WSiO4 (space group I41md, No. 109), keeping the RuWO4 lattice | HSE12s (remark: doubtful) | calculated band gap 1.07 eV
Pb2BaBr5Cl (space group Cm, No. 8) | PBEsol+D3(BJ) (remark: doubtful) | harmonic mean of the directional hole effective masses 3.278 m₀
Cd2Zn3S3Se2 (space group Imm2), +3% biaxial strain in the (010) plane | r2SCAN+D3(BJ)-ATM | energy difference ΔE with respect to the unstrained lattice 14.67 meV per atom | direction-averaged in-plane stress σ_ip (positive for tension) 3.400 GPa
Zn4TeS3 (space group P63mc) | DFT (PBEsol) | shear sound speed (polycrystalline) 2.523 km s⁻¹ | Debye temperature (elastic) 303.5 K
GaAuCaBa (space group R3m, No. 160) | DFT (PBEsol) | B_0 21 GPa
MAX-phase niobium gallium carbide, +1.2% isotropic strain within the (11-20) plane | r2SCAN+D3(BJ)-ATM | calculated band gap 0.00 eV
Ag4Al4S5O3 (space group P1) | optB88-vdW (remark: doubtful: it includes the strain energy of another functional's geometry) | ΔH_f -1.37 eV atom⁻¹
CuPdSr2N (space group P4/mmm, No. 123) | PET-MAD-S 1.6 (machine-learned potential) | B_0 68 GPa
Zr2CuAl2 (space group P4/mbm) | HISS | calculated band gap 0.00 eV
In4SbPBi2 (space group I-4, No. 82) | BLYP | lowest q = 0 optical phonon frequency ν_opt (minus sign if imaginary) 33.35 cm^-1
NiRhMo (space group P63/mmc, No. 194) | r2SCAN meta-GGA (remark: doubtful) | lowest q = 0 optical phonon frequency ν_opt (minus sign if imaginary) 15.09 cm^-1
In3AlSb4 (space group P3m1) | DFT (PBEsol) | calculated band gap 0.00 eV